r2SCAN ΔSCF on r2SCAN+rVV10 geometries gives a surface O atom (bonded to Si, and to Sb of the adsorbate; 0.4 Å below the adsorbate-free surface's top heavy atom) beside the adsorbed product of the step O-Sb(NMe2)2* + H2O → O-Sb(NMe2)(OH)* + HNMe2 (earlier: Sb(NMe2)3 binds at O-H and loses NMe2 as HNMe2) on α-cristobalite SiO$_{2}$(101) surface with 4.9 single silanol groups per nm² (coverage 0.61 per nm²) (remark: its lab check passed, but had no case like this; the product may have lower forms; less sure, as electrons probably drifted into a level that the hole pulls down) a core-level O 1s binding energy (from the vacuum level of the adsorbate-free surface, calibrated to one measured line) of 537.20 eV, a core-level O 1s binding-energy shift (relative to the substrate's own line) of -0.77 eV and a final-state (screening) part of the O 1s shift (relative to the substrate's own line) of -0.71 eV.
r2SCAN ΔSCF on r2SCAN+rVV10 geometries gives a surface O atom (bonded to H and Hf, and to B of the adsorbate; donating an H bond to O; 1.2 Å below the adsorbate-free surface's top heavy atom) beside intact adsorbed BMe3 on amorphous HfO$_{2}$ with 6.7 OH groups/nm² (coverage 0.84 per nm²) (remark: its lab check passed, but had no case like this; one small patch, and a learned potential made the glass) a core-level O 1s binding energy (from the vacuum level of the adsorbate-free surface, calibrated to one measured line) of 535.97 eV, a core-level O 1s binding-energy shift (relative to the substrate's own line) of 1.62 eV, an initial-state part of the O 1s shift (relative to the substrate's own line) of 0.66 eV and a final-state (screening) part of the O 1s shift (relative to the substrate's own line) of 0.96 eV.